1. Mg4AsPN6 [Cm]: PET-OMat-S+D3(BJ) (machine-learned potential) volume per atom 11.4 Å3/atom
2. MgLaNi2Zn2 [P-3m1]: GGA-PBEsol volume per atom 17.2 Å3/atom